Calculations on CuInO2 (P3m1, no. 156) with MACE-MPA-0 (machine-learned potential) yield a ΔE_f of -1.00 eV/atom.